Calculated properties

| formula | case | method | remark | bond dissociation energy at 0 K [eV] |
|---|---|---|---|---|
| reaction WOBr<sub>2</sub>(g) → WOBr(g) + Br(g) | - | ωB97M-V//ωB97X-D3(BJ) | not checked against measurements; a ground state's spin is unsure | 3.99 |
| symmetric cleavage of the isolated [GaF<sub>3</sub>]2 dimer into two neutral GaF<sub>3</sub> units | - | PBE0-D3(BJ)//ωB97X-D3(BJ) | not checked against measurements | 1.68 |
| reaction IrO<sub>2</sub>Br(g) → IrOBr(g) + O(g) | - | ωB97M-V//ωB97X-D3(BJ) | not checked against measurements | 4.71 |
| the gas-phase dissociation AlMe(tBu) → Al(tBu) + CH3 | - | CCSD(T)//ωB97X-D3(BJ) | not checked against measurements | 1.86 |
| gas-phase dissociation Co(CO)2(NO)(NCMe) → Co(CO)2(NO) + MeCN | NCMe: acetonitrile | ωB97M-V//ωB97X-D3(BJ) | not checked against measurements; spin-contaminated | 0.88 |
| reaction NiOCl(g) → NiCl(g) + O(g) | - | r²SCAN-D4//ωB97X-D3(BJ) | not checked against measurements | 4.27 |
| gas-phase dissociation MoOCl(OiPr) → MoCl(OiPr) + O | - | ωB97M-V//ωB97X-D3(BJ) | not checked against measurements | 6.63 |
| gas-phase dissociation HfMe4 → HfMe3 + CH3 | - | ωB97M-V//ωB97X-D3(BJ) | not checked against measurements | 3.58 |
| gas-phase dissociation BMe(OH) → B(OH) + CH3 | - | r²SCAN-D4//ωB97X-D3(BJ) | not checked against measurements | 2.56 |
| reaction GaCl<sub>2</sub>(OH)(g) → GaCl(OH)(g) + Cl(g) | - | B2GP-PLYP-D3(BJ)//ωB97X-D3(BJ) | not checked against measurements | 4.17 |
| gas-phase dissociation HfCp2Br2 → HfCp2Br + Br | - | ωB97M-V//ωB97X-D3(BJ) | not checked against measurements | 3.90 |
| gas-phase fragmentation of Bi(SiH<sub>3</sub>) into atomic bismuth and SiH<sub>3</sub> | - | B2GP-PLYP-D3(BJ)//ωB97X-D3(BJ) | not checked against measurements | 2.01 |
| gas-phase fragmentation of Si(CF<sub>3</sub>) into atomic silicon and CF<sub>3</sub> | - | PBE0-D3(BJ)//ωB97X-D3(BJ) | not checked against measurements | 2.72 |
| gas-phase dissociation ZnCl(iPr-amd) → ZnCl + iPr-amd | iPr-amd: N,N'-diisopropylacetamidinato | r²SCAN-D4//ωB97X-D3(BJ) | not checked against measurements | 3.62 |
| gas-phase dissociation LuMe → Lu + CH3 | - | B2GP-PLYP-D3(BJ)//ωB97X-D3(BJ) | not checked against measurements; an atom's spin-orbit lowering may be too small | 3.21 |
| gas-phase dissociation W(CO)5(CNMe) → W(CO)5 + CNMe | CNMe: methyl isocyanide | B2GP-PLYP-D3(BJ)//ωB97X-D3(BJ) | not checked against measurements | 2.33 |